A two-dimensional crystal of Mg₂Ga₂S₅ [#164] (2 monolayers) was studied in r2SCAN+D3(BJ), where its electron effective mass equals 0.20 m_e.
Cs₂MgSn [#63] was studied in BEEF-vdW, where its electron effective mass equals 0.14 m_e.
ordered Al₁.₅In₀.₅O₃ [#8] was studied in mBJ, where its electron effective mass equals 0.43 m_e.
CaPb₂SnTe₃S [#6] was studied in PBEsol, where its electron effective mass equals 0.17 m_e.
Within SOGGA, PbCd₃Se₄ [#121] is found to have an electron effective mass of 0.56 m_e.
A two-dimensional crystal of ScInTe₃ [#36] (2 monolayers) was studied in rVV10, where its electron effective mass equals 0.28 m_e.
MgGaAlSe₂STe [#1] was studied in rev-vdW-DF2, where its electron effective mass equals 0.22 m_e.
Within TM, K2TeBr4 [I4/mmm] is found to have an electron effective mass of 0.55 m_e.
Within PBEsol, Al₂B₂P₃Sb [#160] is found to have an electron effective mass of 0.36 m_e.
Within optB88-vdW, CdMg3S3Se [Amm2] is found to have an electron effective mass of 0.20 m_e.
Within PBEsol, Cd5SSe2Te2 [Cm] is found to have an electron effective mass of 0.05 m_e.
Within r2SCAN+D3(BJ), Hf₂TiPtS₈ [#10] (remark: doubtful) is found to have an electron effective mass of 0.72 m_e.